DFT results

Crystal  Space group  System  Theory  Remark  Result  observed
chalcopyrite P2SiZn  I-42d, no. 122  (110) plane strained biaxially by -2.4%, remaining dimensions unchanged  DFT (r2SCAN)  -  average electron effective mass 0.34 m0  unstrained P2SiZn (I-42d): electron mass 0.11 m_e (300 K, Hall effect)
LiCd2GaS4  I-42m  -  vdW-DF-C09  -  calculated lowest direct bandgap 2.033 eV  -
AgCo8  I4/mmm, no. 139  -  DFT (PBEsol)  -  average volume per atom 11 Å3/atom  -
Sr2CdO2I2  C2/m  -  DFT (PBEsol)  -  formation energy -2.0 eV atom⁻¹  -
Mg2S2SeZn  Cmc2_1, no. 36  -  hybrid DFT (HSE06)  -  calculated electronic band gap 3.9 eV  -
InNi6O8  Fm-3m, no. 225  -  MACE-MPA-0 (machine-learned potential)  -  average volume per atom 13 Å3/atom  -
GeY  P6_3/mmc, no. 194  starting prototype: wurtzite  optB88-vdW  -  density of electronic states g(E) within roughly 0.2 eV on either side of the Fermi level 1.238 states/eV per atom; mean Fermi velocity ⟨v_F⟩ 2.731 10⁵ m/s; relative total energy (Cmcm phase taken as zero) 525.1 meV atom⁻¹  -
GeTa  P6_3/mmc, no. 194  -  RPA@r2SCAN  -  relative total energy (P213 phase taken as zero) 200.7 meV atom⁻¹  -
CGa4I6O  R3m, no. 160  under 1 GPa  rVV10  -  average volume per atom 33 Å3/atom  -
Co2Ga2Sn  P-3m1, no. 164  -  HSE12  -  C33 310.9 GPa; C44 49.33 GPa; Poisson's ratio (Hill) 0.316; longitudinal wave speed c_L in a polycrystal 5.267 km s⁻¹; v_t (polycrystal) 2.731 km s⁻¹; Debye temperature Θ_D from the average sound velocity 373.5 K  -
hexagonal InNi2  -  -  optB88-vdW  -  density of electronic states g(E) within roughly 0.2 eV on either side of the Fermi level 0.677 states/eV per atom  -
NaLi2Ba3SbBi2  Cm  -  DFT (PBEsol)  -  calculated electronic band gap 0.6 eV  -
Se2Sn  R3m, no. 160  under 0.5 GPa  r2SCAN+D3(BJ)  -  density of electronic states g(E) within roughly 0.2 eV on either side of the Fermi level 0.272 states/eV per atom; mean Fermi velocity ⟨v_F⟩ 4.858 10⁵ m/s  -
AlGa3Ti4  Pmm2, no. 25  cell parameters taken from Zr4Ga3Al  MS-B86bl  -  density of electronic states g(E) within roughly 0.2 eV on either side of the Fermi level 0.936 states/eV per atom  -
FeNi6W  P4/mmm, no. 123  -  DFT-LDA  -  density of electronic states g(E) within roughly 0.2 eV on either side of the Fermi level 1.246 states/eV per atom; DOS spin polarization near E_F -43.21 %; largest atomic spin magnetic moment 2.850 μ_B  -
CdMg3S3Se  Amm2  -  DFT (PBEsol)  -  formation energy -1.2 eV atom⁻¹  -
S4SiZr  I4_1/amd, no. 141  -  evGW0@r2SCAN  -  calculated lowest direct bandgap 2.935 eV  -
W2Mo2SSe7  P3m1  +1% biaxial strain in the (0001) plane  rev-vdW-DF2  -  calculated lowest direct bandgap 0.664 eV  -
AlSiO3  P-31m  -  PET-MAD-S 1.6 (machine-learned potential)  -  average volume per atom 11 Å3/atom  -
NiRu2Ti  P4/mmm, no. 123  -  DFT (r2SCAN)  -  formation energy -0.3 eV atom⁻¹  -
F2GeH3NOS  P-1, no. 2  under 0.5 GPa  rev-vdW-DF2  -  calculated lowest direct bandgap 5.426 eV  -
Al6MoW2  C222, no. 21  -  PBEsol+DMFT  -  largest lasting magnetic moment of any d shell in the paramagnetic regime 0.208 μ_B; highest instantaneous on-site magnetic moment of the d electrons 1.778 μ_B; effective mass enhancement 1.047  -
Ba2CrNbO6  Fm-3m, no. 225  +1.6% axial strain in the [111] direction  PET-OMat-S (machine-learned potential)  not the ground state  energy difference ΔE with respect to the unstrained lattice 2.575 meV atom⁻¹; longitudinal stress in uniaxial tension (+) or compression (−) 3.754 GPa  -
CuPS3  P1, no. 1  -  PET-MAD-S 1.6 (machine-learned potential)  -  relative energy taking the C2/m atomic ordering with 57% unlike-species pairs as zero 75.54 meV atom⁻¹  -
C18H4Cl4As4S4  P-1, no. 2  +1.5% axial strain in the [001] direction  r2SCAN+D4  -  energy difference ΔE with respect to the unstrained lattice 0.398 meV atom⁻¹; longitudinal stress in uniaxial tension (+) or compression (−) 0.522 GPa  -
AgCaNSr  Cmcm, no. 63  -  SevenNet-l3i5 (machine-learned potential)  -  lowest q = 0 optical phonon frequency ν_opt (minus sign if imaginary) 46.72 1/cm  -
C10H6O2  P-1, no. 2  -  rVV10  -  average electron effective mass 1.78 m0  -
CuMn4Te8  F-43m, no. 216  -  PET-OMat-S (machine-learned potential)  -  average volume per atom 27 Å3/atom  -
GaIr  R-3m, no. 166  -  optB88-vdW  -  density of electronic states g(E) within roughly 0.2 eV on either side of the Fermi level 0.660 states/eV per atom; mean Fermi velocity ⟨v_F⟩ 5.922 10⁵ m/s; relative total energy (Pnma phase taken as zero) 44.28 meV atom⁻¹  -
C6HCl2N3O6  C2, no. 5  under 1.5 GPa  r2SCAN+D3(BJ)  -  unit-cell parameter a 9.701 Å; unit-cell parameter b 7.805 Å; c lattice constant 5.956 Å; mass density 2.123 g/cm³; nearest-neighbor distance averaged over all atoms 1.303 Å  -
Au2CuSn  Fm-3m, no. 225  under 2 GPa  LAK  -  average volume per atom 19 Å3/atom  -
pyrite-type N2Si  -  (001)-plane biaxial strain: -2.4%  hybrid DFT (HSE06)  -  average electron effective mass 0.65 m0  -